At the r²SCAN+rVV10 level, VHfSeTe<sub>3</sub> (Pm) shows a density of 7.101 g cm⁻³, an avg. NN distance r<sub>NN</sub> of 2.684 Å, a lattice constant a of 6.557 Å, a b lattice parameter of 3.747 Å, a lattice parameter c of 6.579 Å and a β angle of the conventional unit cell of 90.69 deg.
Experimentally, Mo2N (cubic, Fm-3m) has a density of 9.46 g/cm³ (298 K). According to DFT (r2SCAN), dimolybdenum nitride (Mo<sub>2</sub>N) (P-31m) has a density of 9.350 g cm⁻³, an avg. NN distance r<sub>NN</sub> of 2.068 Å, a lattice constant a of 5.129 Å, a lattice parameter c of 4.815 Å and an avg. NN distance at the Mo site (3 neighbors) of 2.090 Å.
In experiments on LaCoO3 (R-3c), the density is 7280 kg/m³ (298 K, theoretical density from lattice constants). At the DFT (r2SCAN) level, lanthanum cobaltite (LaCoO<sub>3</sub>) (P4/mbm) shows a density of 7.415 g cm⁻³, an avg. NN distance r<sub>NN</sub> of 2.036 Å, a lattice constant a of 5.362 Å, a lattice parameter c of 3.829 Å and an avg. NN distance at the Co site (6 neighbors) of 1.912 Å.
At the DFT (r2SCAN) level, Nb<sub>4</sub>GeC<sub>3</sub> (P6<sub>3</sub>/mmc) shows a density of 7.783 g cm⁻³, an avg. NN distance r<sub>NN</sub> of 2.275 Å, a lattice constant a of 3.182 Å, a lattice parameter c of 23.37 Å and an avg. NN distance at the Ge site (12 neighbors) of 2.980 Å.
At the DFT (r2SCAN) level, GeSb<sub>2</sub>S<sub>4</sub> (I-4m2) shows a density of 4.588 g cm⁻³, an avg. NN distance r<sub>NN</sub> of 2.699 Å, a lattice constant a of 5.455 Å, a lattice parameter c of 10.81 Å and an average distance from the S site to its first coordination shell of 2.719 Å.
According to DFT (r2SCAN), AgRu<sub>5</sub>Ta<sub>4</sub> (C2/m) has a density of 14.15 g cm⁻³, an avg. NN distance r<sub>NN</sub> of 2.638 Å, a lattice constant a of 14.47 Å, a b lattice parameter of 4.237 Å, a lattice parameter c of 5.420 Å and a β angle of the conventional unit cell of 109.1 deg.
According to HSE06+D3, Al<sub>2</sub>Si<sub>4</sub>S<sub>11</sub> (P-1) has a density of 2.091 g cm⁻³, an avg. NN distance r<sub>NN</sub> of 2.120 Å, a lattice constant a of 6.273 Å, a b lattice parameter of 6.274 Å, a lattice parameter c of 12.16 Å and an average distance from the S site to its first coordination shell of 2.208 Å.
As measured, PbF4 (I4/mmm) has a density of 6.7 g/cm³. At the r²SCAN+D3(BJ) level, PbF4 (C2/c) shows a density of 7.507 g cm⁻³, an avg. NN distance r<sub>NN</sub> of 2.171 Å, a lattice constant a of 9.893 Å, a b lattice parameter of 5.083 Å, a lattice parameter c of 5.084 Å and a β angle of the conventional unit cell of 101.4 deg.
According to DFT (r2SCAN), InCu<sub>2</sub>Ca (R-3m) has a density of 5.574 g cm⁻³, an avg. NN distance r<sub>NN</sub> of 2.663 Å, a lattice constant a of 4.444 Å, a lattice parameter c of 14.74 Å and an avg. NN distance at the In site (6 neighbors) of 2.597 Å.
According to DFT (r2SCAN), PdSi<sub>2</sub> (Fm-3m) has a density of 5.625 g cm⁻³, an avg. NN distance r<sub>NN</sub> of 2.498 Å, a lattice constant a of 5.769 Å and a shortest Pd nearest-neighbor distance of 2.498 Å.
According to hybrid DFT (HSE06), barium hexafluorozirconate (BaZrF<sub>6</sub>) (Fm-3m) ((110) plane strained biaxially by -1.5%) has a density of 2.953 g cm⁻³, an avg. NN distance r<sub>NN</sub> of 2.075 Å, a smallest first-neighbour distance of barium of 2.534 Å, a maximum first-shell bond length around barium of 2.595 Å and a perpendicular strain ε<sub>⊥</sub> along the (110) normal of 1.512 %.
According to DFT (r2SCAN), Mo<sub>4</sub>AlTi<sub>3</sub>Nb<sub>8</sub> (Pm-3m) has a density of 7.953 g cm⁻³, an avg. NN distance r<sub>NN</sub> of 2.789 Å, a lattice constant a of 6.471 Å and an avg. NN distance at the Ti site (8 neighbors) of 2.793 Å.
At the rVV10 level, C<sub>16</sub>H<sub>22</sub>Br<sub>6</sub>F<sub>2</sub>As<sub>2</sub>Sn (P-1) shows a density of 2.506 g cm⁻³, an avg. NN distance r<sub>NN</sub> of 1.396 Å, a lattice constant a of 7.693 Å, a b lattice parameter of 8.963 Å, a lattice parameter c of 10.66 Å and an avg. NN distance at the As site (2 neighbors) of 1.512 Å.
According to DFT-PBEsol, CoNi4Ag3 (P4mm) has a density of 10.03 g cm⁻³, an avg. NN distance r<sub>NN</sub> of 2.488 Å, a lattice constant a of 3.749 Å, a lattice parameter c of 7.271 Å and an avg. NN distance at the Ag site (12 neighbors) of 2.711 Å.
At the DFT (r2SCAN) level, SrPdP2O6 (R3) shows a density of 3.664 g cm⁻³, an avg. NN distance r<sub>NN</sub> of 1.666 Å, a lattice constant a of 5.932 Å, a lattice parameter c of 15.70 Å and an avg. NN distance at the P site (6 neighbors) of 2.326 Å.
At the DFT-PBEsol level, Co4EuAs3 (P4/mmm) shows a density of 8.601 g cm⁻³, an avg. NN distance r<sub>NN</sub> of 2.382 Å, a lattice constant a of 3.786 Å, a lattice parameter c of 8.249 Å and an average distance from the As site to its first coordination shell of 2.296 Å.